Computed values

Compound; Space group; System; Theory; Remark; Surface energy per unit area [J/m²]
tetragonal YOs₂Si₂(100); I4/mmm; slab thickness = 4.1 Å; PET-OMat-S (machine-learned potential); -; 2.2
tetragonal Ba₃LaO₄(100); I4/mmm; slab thickness = 5.4 Å; r2SCAN; -; 0.3
tetragonal WRh(110); P4/mmm; slab thickness = 7.7 Å; SevenNet-l3i5 (machine-learned potential); -; 2.4
TiSnS2Se2; Imm2; (110) surface, 5.1 Å film; r2SCAN; -; 0.3
monoclinic MoRu(100); C2; slab thickness = 10.5 Å; PET-OMat-S (machine-learned potential); -; 2.6
monoclinic V₁₀Mo(001); C2/m; slab thickness = 16.8 Å; HSE06; doubtful: it includes the strain energy of another functional's geometry; 3.1
orthorhombic BaCrO₄ (barium chromate); Cmcm; (001) surface plane, slab thickness = 7.9 Å; PBEsol; -; 0.2
orthorhombic PuSi (plutonium monosilicide); Pnma; (001) surface plane, slab thickness = 8.4 Å; PET-OMat-S (machine-learned potential); -; 1.2
orthorhombic GaAlBAs₃(100); Imm2; slab thickness = 7.5 Å; LDA; doubtful: it includes the strain energy of another functional's geometry; 0.9
HT-TiPtGe; Pnma; (001) surface, 15.0 Å film; r2SCAN+SOC; doubtful: it includes the strain energy of another functional's geometry; 2.0
Sc4PtNi2Au; R-3m; (10-10) surface, 6.6 Å film; HSE06; doubtful: it includes the strain energy of another functional's geometry; 1.5
orthorhombic SrCa₂Ir(001); Cmcm; slab thickness = 9.2 Å; PET-MAD-S 1.6 (machine-learned potential); -; 0.5
tetragonal UCuSb₂(101); P4/nmm; slab thickness = 7.8 Å; PBEsol+SOC; -; 1.0
rhombohedral KCd₂Zn₂As₃(112̄0); R3̄m; slab thickness = 4.2 Å; PBEsol; -; 0.4
cubic Ti₂MoCu(110); Fm3̄m; slab thickness = 4.3 Å; PET-OMAD-S (machine-learned potential); -; 2.0
tetragonal V₄Al₃(100); I4/mmm; slab thickness = 4.7 Å; LDA; doubtful: it includes the strain energy of another functional's geometry; 2.6